1. reaction IrCp(CO)2* → IrCp(CO)* + CO* on Ir(111): harmonic transition-state theory on r²SCAN+rVV10//rev-vdW-DF2 (remark: the same calculation in rev-vdW-DF2 missed its lab check on barriers; an adsorbate's ring lies on the surface, and has nearly left its metal) 200 °C forward rate constant, log10(k/s⁻¹) 9.7, 300 °C forward rate constant, log10(k/s⁻¹) 10.4, 400 °C forward rate constant, log10(k/s⁻¹) 10.9
2. the reaction MoOF4* → MoOF3* + F* on Mo(110) precovered with 3.6 C2H5 per nm², 1.12 nm² cell: harmonic transition-state theory on r²SCAN+rVV10//rev-vdW-DF2 (remark: the same calculation in rev-vdW-DF2 missed its lab check on clean surfaces' barriers; the layer rearranges into a higher form than its reference, and a lower one may exist; it may split as it lands; the barrier may be too high, as the path starts above the reactants' lowest state; may be too fast, as any rise to the separated fragments isn't counted) 200 °C forward rate constant, log10(k/s⁻¹) 6.4, 300 °C forward rate constant, log10(k/s⁻¹) 7.7, 400 °C forward rate constant, log10(k/s⁻¹) 8.6
3. the reaction HfH(cyclo[CCHCHCHCH])CpCl* → HfHCpCl* + cyclo[CCHCHCHCH]* on Hf/N-terminated HfN(100): harmonic transition-state theory on rev-vdW-DF2 (remark: this method missed its lab check on barriers) 200 °C forward rate constant, log10(k/s⁻¹) -3.8, 300 °C forward rate constant, log10(k/s⁻¹) -0.9, 400 °C forward rate constant, log10(k/s⁻¹) 1.2, log10 of the reverse reaction rate per site in s⁻¹ at unit coverages and 300 °C 4.1
4. reaction Al(CH3)2Cl* → Al(CH3)Cl* + CH3* on Al-terminated RuAl(100) precovered with 2.5 Me-amd per nm², 1.61 nm² cell, Me-amd: N,N'-dimethylacetamidinate: harmonic transition-state theory on RPBE//rev-vdW-DF2 (remark: the layer rearranges into a higher form than its reference, and a lower one may exist; may be too fast, as any rise to the separated fragments isn't counted; the reactant is unbound in this method, so this means little) 200 °C forward rate constant, log10(k/s⁻¹) 5.0, 300 °C forward rate constant, log10(k/s⁻¹) 6.4, 400 °C forward rate constant, log10(k/s⁻¹) 7.4
5. the reaction CH3CHCHC* → CH3CCHC* + H* on Co/Si-terminated CoSi2(110): harmonic transition-state theory on rev-vdW-DF2 (remark: this method missed its lab check on barriers) 200 °C forward rate constant, log10(k/s⁻¹) 8.9, 300 °C forward rate constant, log10(k/s⁻¹) 9.6, 400 °C forward rate constant, log10(k/s⁻¹) 10.1, log10 of the reverse reaction rate per site in s⁻¹ at unit coverages and 300 °C 9.4
6. surface reaction cyclo[C(CHO)CHCHCHCH](ads) → cyclo[C(CO)CHCHCHCH](ads) + H(ads) on Pt(111): harmonic transition-state theory on RPBE//rev-vdW-DF2 200 °C forward rate constant, log10(k/s⁻¹) 10.6, 300 °C forward rate constant, log10(k/s⁻¹) 11.2, 400 °C forward rate constant, log10(k/s⁻¹) 11.6, log10 of the reverse reaction rate per site in s⁻¹ at unit coverages and 300 °C 3.9
7. the reaction MoI4* → MoI3* + I* on Si-terminated tetragonal MoSi2(112) precovered with 19.4 Mo per nm², 1.24 nm² cell: harmonic transition-state theory on RPBE//rev-vdW-DF2 (remark: the surface itself rearranges; the layer rearranges into a lower form than its reference; an adsorbed state may be short-lived; it may split as it lands; the barrier may be too high, as the path starts above the reactants' lowest state; only an estimate, as no saddle converged; may be too fast, as any rise to the separated fragments isn't counted; further bonds break past the saddle) 200 °C forward rate constant, log10(k/s⁻¹) 6.2, 300 °C forward rate constant, log10(k/s⁻¹) 7.4, 400 °C forward rate constant, log10(k/s⁻¹) 8.2
8. reaction Ni(iPr-amd)* → Ni(CH3CH(CH3)NC(CH3)NC(CH3)CH3)* + H* on Al-terminated Ni2Al3(10-11), iPr-amd: N,N'-diisopropylacetamidinate: harmonic transition-state theory on rev-vdW-DF2 (remark: this method missed its lab check on barriers; the barrier may be too low, as DFT didn't follow the whole path) 200 °C forward rate constant, log10(k/s⁻¹) -3.0, 300 °C forward rate constant, log10(k/s⁻¹) -0.3, 400 °C forward rate constant, log10(k/s⁻¹) 1.6, log10 of the reverse reaction rate per site in s⁻¹ at unit coverages and 300 °C -3.2
9. the reaction HI* → H* + I* on Rh(111) precovered with 3.0 PF3 per nm², 1.01 nm² cell: harmonic transition-state theory on optB88-vdW//rev-vdW-DF2 (remark: the same calculation in rev-vdW-DF2 missed its lab check on clean surfaces' barriers; the saddle is mainly another motion than the bond's breaking) 200 °C forward rate constant, log10(k/s⁻¹) 13.0, 300 °C forward rate constant, log10(k/s⁻¹) 13.1, 400 °C forward rate constant, log10(k/s⁻¹) 13.1, log10 of the reverse reaction rate per site in s⁻¹ at unit coverages and 300 °C -1.9
10. bond scission step SiH3N(CH3)2* → SiH2N(CH3)2* + H* on the Ni/Si-terminated (111) facet of NiSi at an initial coverage of 6.9 Cl* per nm², 1.16 nm² cell: harmonic transition-state theory on optB88-vdW//rev-vdW-DF2 (remark: the same calculation in rev-vdW-DF2 missed its lab check on clean surfaces' barriers; the surface itself rearranges; the layer rearranges into a higher form than its reference, and a lower one may exist; may be too fast, as any rise to the separated fragments isn't counted) 200 °C forward rate constant, log10(k/s⁻¹) -1.2, 300 °C forward rate constant, log10(k/s⁻¹) 1.0, 400 °C forward rate constant, log10(k/s⁻¹) 2.5, decadic logarithm of the reactive sticking coefficient at 300 °C in the absence of blocking by the layer -10.1
11. reaction Ru(acac)2(CO)2* + H* → Ru(acac)(CO)2* + Hacac* on Ru(10-15) precovered with 8.9 H per nm², 1.69 nm² cell, Hacac: acetylacetone (enol), acac: acetylacetonate: harmonic transition-state theory on RPBE//rev-vdW-DF2 (remark: DFT didn't follow the whole path; may be too fast, as any rise to the separated fragments isn't counted) log10 k_fwd (s⁻¹ per site, unit coverages) at 200 °C -0.2, log10 k_fwd (s⁻¹ per site, unit coverages) at 300 °C 2.3, log10 k_fwd (s⁻¹ per site, unit coverages) at 400 °C 4.0
12. reaction Al(N(CH3)2)2(Cp)* → Al(N(CH3)2)(Cp)* + N(CH3)2* on Al-terminated D023-ZrAl3(110): harmonic transition-state theory on optB88-vdW//rev-vdW-DF2 (remark: the same calculation in rev-vdW-DF2 missed its lab check on barriers) 200 °C forward rate constant, log10(k/s⁻¹) 8.5, 300 °C forward rate constant, log10(k/s⁻¹) 9.4, 400 °C forward rate constant, log10(k/s⁻¹) 10.0, log10 of the reverse reaction rate per site in s⁻¹ at unit coverages and 300 °C 3.6, log10 of the reaction probability per incident gas molecule at 300 °C 0.0
13. MoO2Br2* → MoO2Br* + Br* on H-precovered, Si-terminated Mo3Si(110) (14.8 H/nm²), 1.35 nm² cell: harmonic transition-state theory on optB88-vdW//rev-vdW-DF2 (remark: the same calculation in rev-vdW-DF2 missed its lab check on clean surfaces' barriers; the layer rearranges into a higher form than its reference, and a lower one may exist; the barrier may be too high, as the path starts above the reactants' lowest state; may be too fast, as any rise to the separated fragments isn't counted) 200 °C forward rate constant, log10(k/s⁻¹) -2.3, 300 °C forward rate constant, log10(k/s⁻¹) 0.3, 400 °C forward rate constant, log10(k/s⁻¹) 2.2
14. reaction CO* → C* + O* on Ru/Si-terminated CsCl-type RuSi(110) precovered with 14.4 Si per nm², 0.97 nm² cell: harmonic transition-state theory on RPBE//rev-vdW-DF2 (remark: an adsorbed state may be short-lived; the surface itself rearranges) 200 °C forward rate constant, log10(k/s⁻¹) 0.7, 300 °C forward rate constant, log10(k/s⁻¹) 2.8, 400 °C forward rate constant, log10(k/s⁻¹) 4.2
15. the reaction CH3CH2C* → CH3CHC* + H* on Si-terminated HfSi(210) (axes b < c < a): harmonic transition-state theory on RPBE//rev-vdW-DF2 200 °C forward rate constant, log10(k/s⁻¹) 7.1, 300 °C forward rate constant, log10(k/s⁻¹) 8.1, 400 °C forward rate constant, log10(k/s⁻¹) 8.8, log10 of the reverse reaction rate per site in s⁻¹ at unit coverages and 300 °C 9.0
16. cleavage of the ring–SiH bond in cyclo[C(CH3)(SiH)CHCHCHCH]*, giving (MeCp)* and SiH*, on the (021) face of ZrSi2 terminated by Si (axes c < a < b): harmonic transition-state theory on rev-vdW-DF2 (remark: this method missed its lab check on barriers) 200 °C forward rate constant, log10(k/s⁻¹) 11.0, 300 °C forward rate constant, log10(k/s⁻¹) 11.6, 400 °C forward rate constant, log10(k/s⁻¹) 12.0, log10 of the reverse reaction rate per site in s⁻¹ at unit coverages and 300 °C 4.3
17. elementary step *CH3CCHCCH → *CH2CCHCCH + *H over Sc/Si-terminated ScSi(010) (lattice parameters ordered c < a < b): harmonic transition-state theory on r²SCAN+rVV10//rev-vdW-DF2 (remark: the same calculation in rev-vdW-DF2 missed its lab check on barriers) 200 °C forward rate constant, log10(k/s⁻¹) 5.0, 300 °C forward rate constant, log10(k/s⁻¹) 6.3, 400 °C forward rate constant, log10(k/s⁻¹) 7.2, log10 of the reverse reaction rate per site in s⁻¹ at unit coverages and 300 °C 6.5
18. CNH* → CN* + H* step on a η2-CuAl(001) slab with Al/Cu termination, Miller indices referred to axes b < c < a: harmonic transition-state theory on RPBE//rev-vdW-DF2 200 °C forward rate constant, log10(k/s⁻¹) 9.3, 300 °C forward rate constant, log10(k/s⁻¹) 10.2, 400 °C forward rate constant, log10(k/s⁻¹) 10.9, log10 of the reverse reaction rate per site in s⁻¹ at unit coverages and 300 °C 1.5
19. reaction Ti(CH2)Cl3* → TiCl3* + CH2* on Si/Ti-terminated C54-TiSi2(131) (axes a < b < c): harmonic transition-state theory on rev-vdW-DF2 (remark: this method missed its lab check on barriers) 200 °C forward rate constant, log10(k/s⁻¹) 6.5, 300 °C forward rate constant, log10(k/s⁻¹) 7.5, 400 °C forward rate constant, log10(k/s⁻¹) 8.2, log10 of the reverse reaction rate per site in s⁻¹ at unit coverages and 300 °C 2.0
20. *Si3H8 + *Br → *SiH3SiH2SiH2 + *HBr on tetragonal WSi2(112), Si-terminated, with 6.4 Br/nm² preadsorbed, 1.24 nm² cell: harmonic transition-state theory on RPBE//rev-vdW-DF2 (remark: the surface itself rearranges; the layer rearranges into a higher form than its reference, and a lower one may exist; the layer has a lower arrangement that the search missed; the barrier may be too high, as the path starts above the reactants' lowest state) log10 k_fwd (s⁻¹ per site, unit coverages) at 200 °C -19.4, log10 k_fwd (s⁻¹ per site, unit coverages) at 300 °C -14.0, log10 k_fwd (s⁻¹ per site, unit coverages) at 400 °C -10.2
21. transfer of one iodine atom from AlI3* to the surface, leaving AlI2*, on CoAl(110) (Al/Co-terminated, 3.3 preadsorbed PF3/nm²), 0.91 nm² cell: harmonic transition-state theory on optB88-vdW//rev-vdW-DF2 (remark: the same calculation in rev-vdW-DF2 missed its lab check on clean surfaces' barriers; an adsorbed state may be short-lived; the layer rearranges into a higher form than its reference, and a lower one may exist; may be too fast, as any rise to the separated fragments isn't counted) 200 °C forward rate constant, log10(k/s⁻¹) 8.6, 300 °C forward rate constant, log10(k/s⁻¹) 9.3, 400 °C forward rate constant, log10(k/s⁻¹) 9.7
22. Langmuir–Hinshelwood step NiCl* + H* → Ni* + HCl* on Al-terminated NiAl(100): harmonic transition-state theory on r²SCAN+rVV10//rev-vdW-DF2 (remark: the same calculation in rev-vdW-DF2 missed its lab check on barriers; freeing the products takes more than this barrier; the path's real top is probably higher; only an estimate, as no saddle converged; a reactant or product has no intact minimum) log10 k_fwd (s⁻¹ per site, unit coverages) at 200 °C -13.5, log10 k_fwd (s⁻¹ per site, unit coverages) at 300 °C -8.7, log10 k_fwd (s⁻¹ per site, unit coverages) at 400 °C -5.3
23. Si3H8* → SiH3SiHSiH3* + H* on F-precovered, Si-terminated TaSi2(10-12) (15.7 F/nm²), 1.53 nm² cell: harmonic transition-state theory on optB88-vdW//rev-vdW-DF2 (remark: the same calculation in rev-vdW-DF2 missed its lab check on clean surfaces' barriers; the surface itself rearranges; the layer rearranges into a lower form than its reference; an adsorbed state may be short-lived; it may split as it lands; the layer has a lower arrangement that the search missed; counts from the reactant's rearranged layer; the top may be too high, as its layer is in a higher form than the reactant's; the search may have missed a lower arrangement of the layer; may include a further rebuilding of the surface) 200 °C forward rate constant, log10(k/s⁻¹) -2.2, 300 °C forward rate constant, log10(k/s⁻¹) 0.3, 400 °C forward rate constant, log10(k/s⁻¹) 2.0